First-principles data

- bare Ir(111), Si atom (in Br2Si; bonded to 2 Br, and to 2 Ir of the surface) of reacted SiBr4 (split into Br2Si (on Ir) and 2 × Br (on Ir)), coverage 0.98 per nm²: PBEsol ΔSCF on r2SCAN+rVV10 geometries (remark: not checked against measurements; other products may be lower) E_B(Si 2p3/2) + Φ(adsorbate-free surface) − E_B(Si 2p3/2 of Si bonded to 4 Br in gas-phase SiBr4) -3.49 eV
- (101) surface of α-cristobalite SiO2 with a single-silanol density of 4.9 nm⁻², Si atom (in H3O3Si; bonded to 2 H and O, and to O of the surface) of the adsorbed product of the step O-SiH3* + O3 → O-SiH2(OOOH)* (earlier: SiH3(NiPr2) binds at O-H and loses NiPr2 as HNiPr2), adsorbed at a surface density of 0.61 × 10¹⁴ per cm²: PBEsol ΔSCF on r2SCAN+rVV10 geometries (remark: not checked against measurements; the product may have lower forms) Si 2p3/2 core-level shift with respect to gaseous SiH3(NiPr2) (its Si bound to 3 H and N) 1.28 eV
- amorphous Al2O3 surface at a coverage of 7.2 F atoms per nm², Si atom (bonded to 3 H and N; one of 3 alike) of intact adsorbed trisilylamine, adsorbed at a surface density of 0.90 × 10¹⁴ per cm²: PBEsol ΔSCF on r2SCAN+rVV10 geometries (remark: not checked against measurements; one small patch, and a learned potential made the glass; the surface is metastable, as it has a lower form) Si 2p3/2 core-level shift with respect to gaseous SiH3(NSi2H6) (its Si bound to 3 H and N) 0.67 eV
- Ru(0001)-(2×2) with 0.25 ML of O in hcp sites, Si atom (in H4NSi3; bonded to H and N, and to O and 2 Ru of the surface; one of 2 alike) of reacted trisilylamine (split into H4NSi3 (on O and Ru) and 5 × H (on Ru)), adsorbed at a surface density of 0.99 × 10¹⁴ per cm²: PBEsol ΔSCF on r2SCAN+rVV10 geometries (remark: not checked against measurements; other products may be lower) ΔE_B(Si 2p3/2) relative to Si bound to 3 H and N in gaseous SiH3(NSi2H6), after adding the work function Φ of the adsorbate-free surface -0.86 eV
- bare Si(100), with buckled dimers (p(2×2)), Si atom (bonded to 3 C and N) of intact adsorbed SiMe3(NMe2), coverage 0.85 per nm²: r2SCAN ΔSCF on r2SCAN+rVV10 geometries (remark: not checked against measurements) ΔBE(Si 2p3/2) vs. Si bonded to N and 3 C in Me3SiNMe2(g) 0.84 eV, initial-state part of the Si 2p3/2 shift (relative to Si bonded to N and 3 C in gaseous SiMe3(NMe2)) 2.34 eV, final-state (screening) part of the Si 2p3/2 shift (relative to Si bonded to N and 3 C in gaseous SiMe3(NMe2)) -1.50 eV
- clean RuAl(110) surface, Si atom (bonded to N and 3 C) of intact adsorbed SiMe3(NMe2), adsorbed at a surface density of 1.00 × 10¹⁴ per cm²: RPBE ΔSCF on r2SCAN+rVV10 geometries (remark: not checked against measurements; the hole is probably overscreened in this small cell) core-level Si 2p3/2 binding-energy shift (relative to Si bonded to N and 3 C in gaseous SiMe3(NMe2), after adding the adsorbate-free surface's work function) -0.09 eV
- hydroxylated (-111) surface of monoclinic HfO2 with 2.3 terminal and 2.3 bridging OH groups per nm², Si atom (in C8H11O2Si; bonded to 2 O and C, and to 2 O of the surface) of the adsorbed product of the step O-H* + SiPh(OMe)3 → O-SiPh(OMe)2* + MeOH, adsorbed at a surface density of 0.76 × 10¹⁴ per cm²: r2SCAN ΔSCF on r2SCAN+rVV10 geometries (remark: not checked against measurements; the product may have lower forms) core-level Si 2p3/2 binding-energy shift (relative to Si bonded to 3 O and C in gaseous SiPh(OMe)3) -0.38 eV, initial-state part of the Si 2p3/2 shift (relative to Si bonded to 3 O and C in gaseous SiPh(OMe)3) 1.00 eV, final-state (screening) part of the Si 2p3/2 shift (relative to Si bonded to 3 O and C in gaseous SiPh(OMe)3) -1.38 eV
- bare Mo(110), Si atom (in ClSi; bonded to Cl, and to 4 Mo of the surface; one of 2 alike) of reacted Si2Cl6 (split into 2 × ClSi (on Mo) and 4 × Cl (on Mo)), coverage 0.89 per nm²: PBEsol ΔSCF on r2SCAN+rVV10 geometries (remark: not checked against measurements; other products may be lower) Si 2p3/2 core-level shift (CLS) referenced to Si with 3 Cl and one Si as neighbors in the free Si2Cl6 molecule, with the surface's pre-adsorption work function added -4.71 eV